compound  symmetry  case  method  remark  result
CaSn2  P-3m1  +3% uniaxial strain along [11-20]  LAK  -  computed band gap 0.00 eV
orthorhombic Ga₃Al₂AsSb₄  Imm2  +0.75% uniaxial strain along [010]  PET-OMat-S (machine-learned potential)  -  lowest optical phonon frequency at Γ (imaginary shown as negative) 45.21 cm^-1
monoclinic BaSr₂NiO₄  C2/c  -  r2SCAN50  -  largest single-site spin moment (m_max) 1.750 Bohr magnetons
rhombohedral Ba₂Au  R3̄m  -  DFT (r2SCAN)  -  product of resistivity and electron mean free path in the ab plane 26.73 10⁻¹⁶ Ω m²; c-axis resistivity–mean free path product 20.23 10⁻¹⁶ Ω m²
monoclinic PbCdSn₂Se₄  C2/m  -  PET-OMat-S (machine-learned potential)  without LO-TO splitting  highest optical phonon frequency at Γ 143 cm^-1
tetragonal Mn₃FeAl₄  P4/mmm  -  v2-sregTM  -  computed band gap 0.00 eV
Hf3In2Al  P4/mmm  -  DFT-PBEsol  without LO-TO splitting  highest optical phonon frequency at Γ 299 cm^-1
Zr3Hg  Pm-3n  -  PET-OMAD-S (machine-learned potential)  -  longitudinal sound speed in the polycrystalline material 4.399 km s⁻¹; transverse acoustic velocity v_T in polycrystalline form 2.407 km s⁻¹; θ_D from elastic constants 289.8 K
monoclinic MoWO₄Cl₄  Pm  -  rVV10  doubtful  hole eff. mass (directional harmonic avg.) 1.779 mₑ
SrPdO3  P6322  -  DFT-PBEsol  -  θ_D from elastic constants 377.3 K
monoclinic Li₂Hg₂TeSe  C2/m  -  hybrid DFT (HSE06)  -  computed E_g (direct) 1.767 eV; hole eff. mass (directional harmonic avg.) 0.286 mₑ; G_H 8.93 GPa; Hill Young's modulus E_H 22.96 GPa; ν (Hill average) 0.286; longitudinal sound speed in the polycrystalline material 2.166 km s⁻¹
tetragonal Ti₄TaCo₃  P4/mmm  -  EAM (force field)  -  lowest optical phonon frequency at Γ (imaginary shown as negative) 78.43 cm^-1